Simulation summary

Task: estimate the r2SCAN result for PuRh3 (Pm-3m) (+3.6% biaxial strain in the (111) plane, other dimensions held).
Answer: density of states within about 0.2 eV of the Fermi energy 2.723 states/eV per atom, average band velocity magnitude at E<sub>F</sub> 1.482 10⁵ m/s, strain energy per atom 53.95 meV/atom and average in-plane stress (tensile positive) 13.78 GPa

Q: What does PBEsol give for FeRuTi<sub>2</sub>O<sub>6</sub> (Cm, #8)?
A: The density of states within about 0.2 eV of the Fermi energy is 0.364 states/eV per atom, the spin polarization near E<sub>F</sub> is -77.83 % and the largest atomic spin magnetic moment is 3.598 Bohr magnetons.